First-principles data

Task: estimate the r2SCAN result for FeNbGe2 (100) (#129) (thickness t = 7.2 Å) (remark: doubtful).
Answer: surface energy 1.90 J/m2